Simulation summary

Task: estimate the r2SCAN ΔSCF on r2SCAN+rVV10 geometries result for a surface O atom (bonded to 2 Hf, and to Hf of the adsorbate; 0.1 Å below the adsorbate-free surface's top heavy atom; one of 2 alike) beside the adsorbed product of the step O-H* + O-Hf(C5H5)(NMe2)2* → (O)2Hf(C5H5)(NMe2)* + HNMe2 (earlier: HfCp(NMe2)3 binds at O-H and loses NMe2 as HNMe2) on hydroxylated m-HfO2(001) slab with 7.6 bridge-bonded OH per nm² of surface (adsorbed at an areal density of 0.95/nm²) (remark: its lab check passed, but had no case like this; the product may have lower forms).
Answer: O 1s binding energy (referenced to the vacuum level of the adsorbate-free surface, calibrated to one measured line) 534.99 eV, EB(O 1s) − EB(substrate O 1s) -0.31 eV, initial-state contribution to the O 1s core-level shift relative to the substrate peak -0.38 eV and relaxation contribution to the O 1s chemical shift with respect to the substrate peak 0.07 eV

Task: estimate the r2SCAN ΔSCF on r2SCAN+rVV10 geometries result for a surface O atom (bonded to H and 2 Al, and to Al of the adsorbate; donating 2 H bonds to O; 0.1 Å above the adsorbate-free surface's top heavy atom) beside intact adsorbed Al(OiPr)3 on hydroxylated α-Al2O3(0001), with 15.3 bridging OH per nm² (coverage 0.73 per nm²) (remark: its lab check passed, but had no case like this).
Answer: O 1s binding energy (referenced to the vacuum level of the adsorbate-free surface, calibrated to one measured line) 536.76 eV, EB(O 1s) − EB(substrate O 1s) 2.52 eV, initial-state contribution to the O 1s core-level shift relative to the substrate peak 1.96 eV and relaxation contribution to the O 1s chemical shift with respect to the substrate peak 0.56 eV

Task: estimate the PBEsol ΔSCF on r2SCAN+rVV10 geometries result for a surface O atom (bonded to 2 Zn, and to Al of the adsorbate; 0.2 Å above the adsorbate-free surface's top heavy atom) beside the adsorbed product of the step O-H* + AlMe2(OiPr) → O-AlMe(OiPr)* + CH4 on hydroxylated wz-ZnO(0001) (5.6 μ-OH nm⁻²) (adsorbed at an areal density of 0.92/nm²) (remark: its lab check passed, but had no case like this; the slab has an unscreened polarization field; the slab's own field lowers the top's lines by roughly 0.2 eV against the substrate's; the product may have lower forms).
Answer: O 1s binding energy (referenced to the vacuum level of the adsorbate-free surface, calibrated to one measured line) 532.62 eV and EB(O 1s) − EB(substrate O 1s) -0.90 eV

Task: estimate the r2SCAN ΔSCF on r2SCAN+rVV10 geometries result for an O atom (in OH; bonded to H, and to 3 Cu of the surface) of the adsorbed product of the step H2O → OH* + H* (H2O dissociates at a bond to H) on bare Cu(111) (coverage 1.14 per nm²) (remark: the product may have lower forms).
Answer: O 1s BE (vs. EF, one-point calibration to experiment) 531.20 eV

Task: estimate the r2SCAN ΔSCF on r2SCAN+rVV10 geometries result for an O atom (in O2; bonded to O) of reacted O3 (split into O (on N) and O2 (on Si)) on amorphous Si3N4 with 4.3 F and 4.3 NH per nm² (coverage 0.86 per nm²) (remark: its lab check passed, but had no case like this; one small patch, and a learned potential made the glass; the surface is metastable, as it has a lower form; other products may be lower; less sure, as electrons probably drifted into a level that the hole pulls down).
Answer: O 1s binding energy (referenced to the vacuum level of the adsorbate-free surface, calibrated to one measured line) 536.61 eV

Q: What does r2SCAN ΔSCF on r2SCAN+rVV10 geometries give for an O atom (in CH3O3S; bonded to S, and to Y of the surface; one of 3 alike) of the adsorbed product of the step OH* + MeSO3H → O3SMe* + H2O on hydroxylated bixbyite Y2O3(111), with 3.1 bridging OH per nm² (coverage 0.52 per nm²) (remark: its lab check passed, but had no case like this; the product may have lower forms)?
A: The O 1s binding energy (referenced to the vacuum level of the adsorbate-free surface, calibrated to one measured line) is 536.76 eV, the EB(O 1s) − EB(substrate O 1s) is 3.86 eV, the initial-state contribution to the O 1s core-level shift relative to the substrate peak is 2.44 eV and the relaxation contribution to the O 1s chemical shift with respect to the substrate peak is 1.42 eV.

Task: estimate the HSE06 ΔSCF on r2SCAN+rVV10 geometries result for an O atom (in C4H12O4Ti; bonded to C and Ti; O-C 1.40 Å, O-Ti 1.77 Å) of reacted Ti(OMe)4 (turned into C4H12ClO4Ti (with Cl from the slab, on Si)) on Si(100)-(2×1) with two Cl atoms per dimer, one at each end (adsorbed at an areal density of 0.85/nm²) (remark: its lab check passed, but had no case like this; other products may be lower).
Answer: O 1s binding energy (referenced to the vacuum level of the adsorbate-free surface, calibrated to one measured line) 537.03 eV

Q: What does HSE06 ΔSCF on r2SCAN+rVV10 geometries give for a surface O atom (bonded to C and Si, and to Al of the adsorbate; 0.9 Å below the adsorbate-free surface's top heavy atom) beside reacted AlMe2Cl (split into CH3AlCl (on O) and C2H6 (with CH3 from the slab, with no bond to the surface)) on α-cristobalite SiO2(101) with 4.9 OCH3 per nm² (coverage 0.61 per nm²) (remark: its lab check passed, but had no case like this; other products may be lower)?
A: The O 1s binding energy (referenced to the vacuum level of the adsorbate-free surface, calibrated to one measured line) is 538.44 eV and the EB(O 1s) − EB(substrate O 1s) is 1.65 eV.